Calculated properties

compound & symmetry & system & theory & density of states within about 0.2 eV of the Fermi level [states/eV per atom] \\
\hline
Hf$_2$ZrIrN & #63 & (110) facet, 12.4 Å film & HSE06 & 0.437 \\